crystal; space group; system; method; result
monoclinic intermetallic Ti2TaNbW4; P2/m, #10; -0.75% strain applied along the [100] axis; PBE; density of states within about 0.2 eV of the Fermi energy 1.157 states/eV per atom
Ru3Ni; P-6m2; +3% biaxial strain in the (0001) plane, other dimensions held; WC; "density of states within about 0.2 eV of the Fermi energy 1.047 states/eV per atom; average electron speed at the Fermi level 3.890 10⁵ m/s; E_strained − E_unstrained 49.00 meV atom⁻¹; mean in-plane stress (negative in compression) 18.80 GPa"
MnGaAlS4 (manganese gallium aluminum sulfide); -; two-dimensional (2D) nanosheet, ΔL/L_0 = +4.5% along the in-plane direction orthogonal to a shortest lattice vector, other dimensions clamped; PBE; "density of states within about 0.2 eV of the Fermi energy 0.239 states/eV per atom; degree of spin polarisation around E_F 21.19 %; maximum spin magnetic moment on a single atom 3.925 Bohr magnetons; E_strained − E_unstrained 8.772 meV atom⁻¹; uniaxial membrane stress (negative in compression) 3.806 N/m"
Nb5S8 (niobium sulfide); -; two-dimensional (2D) nanosheet, in-plane ε_xx = ε_yy = +1.6%; PBE; "density of states within about 0.2 eV of the Fermi energy 0.401 states/eV per atom; E_strained − E_unstrained 6.039 meV atom⁻¹; average in-plane stress (tensile positive) 4.278 N/m"
WC-type NbN; -; (10-10) plane strained biaxially by +2.4%, remaining dimensions unchanged; LDA; density of states within about 0.2 eV of the Fermi energy 0.104 states/eV per atom
orthorhombic intermetallic FePtPdNi; Pmmm, #47; -; PBEsol; "density of states within about 0.2 eV of the Fermi energy 0.888 states/eV per atom; degree of spin polarisation around E_F -54.53 %; maximum spin magnetic moment on a single atom 3.120 Bohr magnetons"
C54-TiSi2; -; -; PW91; density of states within about 0.2 eV of the Fermi energy 0.374 states/eV per atom
monoclinic SbNiS3; C2/m, #12; -; rVV10; "density of states within about 0.2 eV of the Fermi energy 0.490 states/eV per atom; isotropic shear modulus μ (Hill approximation) 13.47 GPa; polycrystalline Young's modulus (Hill) 37.64 GPa; isotropic Poisson ratio (VRH) 0.397; polycrystalline P-wave velocity 4.170 km s⁻¹; transverse elastic wave velocity in the polycrystal 1.722 km s⁻¹"